crystal; system; method; remark; log₁₀(k_TST/s⁻¹) per bond (80 °C, [etchant] = 1 M)
Si–Si bond cleavage by aqueous NH2O⁻ at the (100)-like SiH(OH)-Si edge site of the H-terminated Si10 cage cluster; 3 additional explicit water molecules, 1 M etchant, associative mechanism; LC-ωPBE-D3(BJ)/SMD//B3LYP-D4; "this method missed its lab check; the change with temperature is unreliable"; 6.6